First-principles data

Ba3SiO (space group No. 140)
functional: MACE-MPA-0 (machine-learned potential)
atomic volume: 31.3 Å³ per atom

Ti2MoWCo6Pt6 (space group No. 121)
functional: TM
electronic DOS in a window of about ±0.4 eV centered on the Fermi energy: 0.763 states/eV per atom
spin polarisation near the Fermi level: -32.52 %
maximum local spin moment: 1.645 μ_B

MgTl2SnTe4 (space group I-42m), Al substituting for Sn, 1 in 4
functional: DFT (r2SCAN)
cell parameter a: 8.568 Å
c-axis lattice parameter: 7.194 Å
mean distance between the dopant and its 4 nearest neighbours: 2.654 Å
relative change in volume per atom: -2.253 %

AcOCl (space group No. 129), (100) facet, 10.5 Å thick film
functional: optPBE-vdW
remark: doubtful: it includes the strain energy of another functional's geometry
E_surf: 0.85 J/m^2

Ti6Ru5Ir (space group No. 71), (001) facet, 6.5 Å thick film
functional: HISS
remark: doubtful: it includes the strain energy of another functional's geometry
E_surf: 3.23 J/m^2

Ba2Au3 (space group Cmcm)
functional: DFT-PBEsol
electronic DOS in a window of about ±0.4 eV centered on the Fermi energy: 0.501 states/eV per atom

HfAuAl (space group P31m), neutral Hf vacancy, 27-atom cell
functional: HSE12s
electronic DOS in a window of about ±0.4 eV centered on the Fermi energy: 0.330 states/eV per atom

MgCd2Zn2Se5 (space group No. 160), (11-20) facet, 8.3 Å thick film
functional: optPBE-vdW
ionisation energy: 5.95 eV

Co3PtNi3 (space group No. 176), (0001) facet, 10.2 Å thick film
functional: hybrid DFT (HSE06)
net spin moment: 1.32 Bohr magnetons per atom

MgTe, (010) surface slab, roughly 14 Å in thickness, outermost Te sites occupied by Se
functional: DFT-PBEsol
average nearest-neighbour interatomic distance: 2.672 Å
out-of-plane distance between the outermost atoms: 11.10 Å
first-neighbor distance from a substitutional site to the film's host atoms: 2.543 Å

C15 ThOs2
functional: mBEEF
electronic DOS in a window of about ±0.4 eV centered on the Fermi energy: 0.895 states/eV per atom

La2Co2GeSi (space group No. 99)
functional: DFT-PBEsol
atomic volume: 19.4 Å³ per atom

BaSi2 (space group P6/mmm), Cs substituting for Ba, 4.17% Cs
functional: rev-vdW-DF2
electronic DOS in a window of about ±0.4 eV centered on the Fermi energy: 0.488 states/eV per atom

Ac2GeI2 (space group No. 12)
functional: rev-vdW-DF2
remark: doubtful
directionally averaged hole effective mass (harmonic mean): 0.426 mₑ

Ga4NPAs2 (space group I-42m)
functional: DFT-PBEsol
atomic volume: 18.6 Å³ per atom

FrCdCl3 (space group No. 221), Li at the Cd position (Li_{Cd}), 1 out of 8
functional: DFT (r2SCAN)
cell parameter a: 5.275 Å
mean distance between the dopant and its 6 nearest neighbours: 2.712 Å
relative change in volume per atom: -0.555 %